gas-phase dissociation GeH(OMe)2⁻ → GeH(OMe)⁻ + OCH3 by ωB97M-V//ωB97X-D3(BJ) (remark: not checked against measurements) → ΔE_diss(0 K) 3.61 eV
I atom loss from gas-phase TaOI₂⁻ to give TaOI⁻ by ωB97M-V//ωB97X-D3(BJ) (remark: not checked against measurements; includes a large, rough spin-orbit shift; a ground state's spin is unsure) → ΔE_diss(0 K) 3.77 eV